DFT results

SnSi2Ge in Cm was studied in vdW-DF3-opt2, where its mixing enthalpy with respect to Cm SnSi₃ and Cm SnGe₃ equals 10.32 meV per atom.